First-principles data

BaB2Se4 (space group No. 9), F_Se center, Wyckoff position 4a at (0.1, 0.22, 0.53), chemical potentials most favourable to the defect; r²SCAN+rVV10 with HSE06 band edges (remark: further charges may be stable); formation energy at the VBM for charge state +1 0.15 eV; formation energy at the VBM for charge state -1 5.03 eV
PdGeSeS2 (space group No. 12), S_Se center, in the growth regime where the defect forms most readily; r²SCAN+rVV10 with HSE06 band edges; formation energy at the VBM for charge state 0 0.08 eV